{"compound": "calcium niobium tin germanide Ca4Nb4Sn3Ge", "space_group": "Amm2", "method": "r²SCAN", "mean distance from Sn to its 9 nearest neighbours [Å]": 3.058}
{"compound": "YSeO3F", "space_group": "P21/m", "method": "RS-DDH", "calculated widest gap near the Fermi level [eV]": 7.115, "calculated gap between filled and empty levels [eV]": 7.115}
{"compound": "PtPdTe2Se2", "space_group": "Pc", "system": "substitutional I impurity at the Te site (next to 1 Pd, 2 Pt and 1 Se), 1 out of 8", "method": "rev-vdW-DF2", "remark": "doubtful: it includes the strain energy of another functional's geometry", "substitution energy [eV]": 0.26}
{"compound": "titanium iron nitride Ti5FeN6", "space_group": "C2/m", "method": "PBEsol", "remark": "not the ground state", "density of states within about 0.4 eV of the Fermi level [states/eV per atom]": 0.427, "spin polarisation near the Fermi level [%]": -6.14, "largest spin moment on one atom [μB]": 3.006}
{"compound": "intermetallic Sc2HfZn6(10-10) surface", "space_group": "P6/mmm", "system": "d_slab = 12.9 Å", "method": "r²SCAN", "surface energy [J/m2]": 1.66}
{"compound": "hafnium titanate", "space_group": "Pnc2", "system": "substitutional Sc impurity at the Ti site, 1 out of 4", "method": "SCAN+rVV10", "net spin moment of the cell [μB]": 1, "largest spin moment on one atom [μB]": 0.168}
{"compound": "titanium platinum nickel silicide Ti3Pt2NiSi3", "space_group": "Imm2", "system": "neutral Pt vacancy, 36-atom supercell, elemental reference states", "method": "r²SCAN+rVV10", "defect formation energy [eV]": 3.42}
{"compound": "intermetallic Sr4Al5Ga", "space_group": "Amm2", "method": "r²SCAN", "density [g/cm³]": 3.070, "mean distance to the nearest neighbour [Å]": 2.927, "lattice constant a [Å]": 4.454, "lattice constant b [Å]": 4.878, "lattice constant c [Å]": 27.64, "mean distance from Ga to its 2 nearest neighbours [Å]": 2.536}